First-principles data

SevenNet-l3i5 (machine-learned potential) predicts that Pb₈Se₃S₃ [C2/m, #12] (remark: doubtful: the cell and its end members may not have kept one structure) has a mixing energy relative to Pb₄S₃ and Pb₄Se₃ in the R-3m structure of -4.936 meV per atom.